DFT results

With r²SCAN, we obtain for Ca2NbO4 (Pbam) a Nb–O nearest-neighbor distance of 1.98 Å and a Ca–O nearest-neighbor distance of 2.26 Å.

With r2SCAN+rVV10, we obtain for rhombohedral LiBa2Pt (R3m) a Li–Pt nearest-neighbor distance of 2.61 Å, a Ba–Pt nearest-neighbor distance of 3.33 Å and a Li–Ba nearest-neighbor distance of 3.34 Å.

With r²SCAN, we obtain for Sc2Mg2C (R-3m) a Sc–C nearest-neighbor distance of 2.27 Å and a shortest Mg–Mg distance of 3.23 Å.

With r²SCAN, we obtain for monoclinic Ba6Ge2N (P2_1/c) a Ba–N nearest-neighbor distance of 2.71 Å and a Ba–Ge nearest-neighbor distance of 3.32 Å.

Calculations on triclinic Mn(CO3)(O2) (P1) with r2SCAN+U+rVV10 yield a shortest O–O distance of 1.22 Å, a C–O nearest-neighbor distance of 1.26 Å and a Mn–O nearest-neighbor distance of 2.10 Å.

With r2SCAN+rVV10, we obtain for Rb8Br4Cl3 (C2/m) a Rb–Cl nearest-neighbor distance of 3.31 Å and a Rb–Br nearest-neighbor distance of 3.37 Å.

Calculations on trigonal Ba3AgU2S9 (P3m1) with r2SCAN+rVV10 yield a U–S nearest-neighbor distance of 2.47 Å, an Ag–S nearest-neighbor distance of 2.58 Å and a Ba–S nearest-neighbor distance of 3.43 Å.

Calculations on Ca5Sn2Bi (I4/mcm) with r²SCAN yield a shortest Sn–Sn distance of 2.94 Å, a Ca–Sn nearest-neighbor distance of 3.22 Å and a Ca–Bi nearest-neighbor distance of 3.45 Å.

Calculations on K2CoTe3O12 (R-3m) with r²SCAN yield a Co–O nearest-neighbor distance of 1.86 Å, a Te–O nearest-neighbor distance of 1.88 Å and a K–O nearest-neighbor distance of 2.96 Å.

With r2SCAN+rVV10, we obtain for monoclinic Na2MgPaSe4 (P2/m) a Mg–Se nearest-neighbor distance of 2.80 Å, a Pa–Se nearest-neighbor distance of 2.83 Å and a Na–Se nearest-neighbor distance of 2.97 Å.

Calculations on orthorhombic Cr3Ni4Rh4 (Immm) with r²SCAN yield a shortest Ni–Ni distance of 2.51 Å, a Ni–Rh nearest-neighbor distance of 2.52 Å, a Cr–Ni nearest-neighbor distance of 2.55 Å and a Cr–Rh nearest-neighbor distance of 2.56 Å.

With r²SCAN, we obtain for monoclinic Sc4CN (C2/m) a Sc–N nearest-neighbor distance of 2.25 Å and a Sc–C nearest-neighbor distance of 2.26 Å.

With r²SCAN, we obtain for orthorhombic ZrTiNb (I2_12_12_1) a shortest Nb–Nb distance of 2.61 Å, a Ti–Nb nearest-neighbor distance of 2.69 Å and a Zr–Ti nearest-neighbor distance of 3.11 Å.

Calculations on monoclinic K2AgCoF6 (C2/m) with r2SCAN+U yield a Co–F nearest-neighbor distance of 1.91 Å, an Ag–F nearest-neighbor distance of 2.34 Å and a K–F nearest-neighbor distance of 2.71 Å.

Calculations on rhombohedral BaLa2Ru (R-3m) with r²SCAN yield a La–Ru nearest-neighbor distance of 2.85 Å and a shortest Ba–Ba distance of 4.23 Å.

Calculations on tetragonal Sc4FeRh3 (I4/mmm) with r²SCAN yield a Sc–Rh nearest-neighbor distance of 2.77 Å and a Sc–Fe nearest-neighbor distance of 2.78 Å.